InAl5N5P in Cm, neutral interstitial Li atom, supercell of 36 atoms / HSE06 hybrid DFT / computed largest E_g near the Fermi energy: 0.779 eV / computed E_gap (HOMO-LUMO): 0.000 eV
(010) Sc3AsTe3 surface in P21/m, film thickness 3.9 Å / GGA-PBEsol / CBM depth below vacuum: 4.4 eV
Mg2Pd8Zn in P4/mmm, Pt substituting for Pd (site 1 of 3), 1 in 32 / optPBE-vdW / density of states within about 0.4 eV of the Fermi energy: 0.727 states/eV per atom
(11-20) InMnVF6 surface in P312, film thickness 11.0 Å / r²SCAN+rVV10 (remark: doubtful: the cells may differ in a second way, such as a distortion that only some of them made, so their differences needn't come from the stated change) / computed energy band gap: 1.0 eV
Zn8SSe7 in P3m1 / HSE06 hybrid DFT / computed largest E_g near the Fermi energy: 2.488 eV / computed E_gap (HOMO-LUMO): 2.488 eV
InAsS4 in I-4, Cd substituting for In, 1 in 5 / SevenNet-l3i5 (machine-learned potential) / substitution energy E_sub: 0.8 eV
BaCd2 in Imma, (110) surface, 6.6 Å film / r2SCAN meta-GGA / surface energy γ: 0.6 J m⁻²
(10-10) Li3YAs2 surface in P-3m1, film thickness 10.9 Å / DFT-LDA (remark: doubtful: the gap is so narrow that the bands may be crossed or inverted) / computed energy band gap: 0.1 eV
Ga3AlAs4 in Pmm2, Si at the Ga position (site 2 of 2), 8.33% Si doping / GGA-PBEsol / cell parameter a: 4.024 angstrom / lattice parameter b: 8.047 angstrom / lattice parameter c: 5.695 angstrom / average nearest-neighbor distance at the 4-coordinate dopant site: 2.405 angstrom / relative change in volume per atom: 0.176 %
La2Ir2Ni in C2/m, neutral interstitial H atom, supercell of 30 atoms / r2SCAN meta-GGA / maximum atomic displacement in the host lattice: 0.108 angstrom
vanadium tetraphosphide (VP4), (001)-cut slab, approx. thickness 8 Å, As instead of the outermost P / DFT-LDA / work function Φ: 5.2 eV
ilmenite NiTiO3 in R-3, Rh substituting for Ti, 1 in 8 / r2SCAN meta-GGA (remark: not the ground state) / cell parameter a: 5.013 angstrom / lattice parameter c: 13.75 angstrom / average nearest-neighbor distance at the 6-coordinate dopant site: 2.025 angstrom / relative change in volume per atom: -0.276 %